At the transition-state theory on HSE06-D3(BJ)//r2SCAN+rVV10 level, the reaction SiH3CH3(g) → SiH2CH3* + H* (dissociative adsorption) at the two atoms of one dimer (bare Si and bare Si) on clean Si(001)-2×1, strained by +1.5% in its plane (2.44 nm² cell) (remark: r2SCAN+rVV10 missed its lab check on barriers) shows a log k (base 10, s⁻¹) referenced to the adsorbed state, T = 800 °C of 10.9 and a log k (base 10, s⁻¹) referenced to the adsorbed state, T = 1000 °C of 11.1.

According to transition-state theory on r2SCAN+rVV10, the reaction O-WCl4* + AlHMe2 → O-WHCl3* + AlMe2Cl (ligand swap with a co-reactant; following O-H* + WCl5 → O-WCl4* + HCl; the grafted W is bonded to one O and one OH of the surface) on α-cristobalite SiO2(101) with 4.9 single silanols per nm² (1.63 nm² cell) (remark: not checked against measurements; the products lie above the transition state) has a log k (base 10, s⁻¹) referenced to the adsorbed state, T = 100 °C of 9.6, a log k (base 10, s⁻¹) referenced to the adsorbed state, T = 200 °C of 10.1, a log k (base 10, s⁻¹) referenced to the adsorbed state, T = 300 °C of 10.5 and a log k (base 10, s⁻¹) referenced to the adsorbed state, T = 400 °C of 10.7.